DFT results

MnNb3S6 (space group P6_322) was studied in DFT-r2SCAN, where its lowest plasma energy E_p over electric-field directions equals 1.10 eV, its second-highest principal plasma energy divided by the highest equals 1, its solar absorptance of a flat surface equals 66 %, its visible light transmittance of a film 10 nm thick equals 36 %, its plasmonic figure of merit −ε′/ε″ at 633 nm equals 0.00 and its 633 nm reflectivity equals 38 %.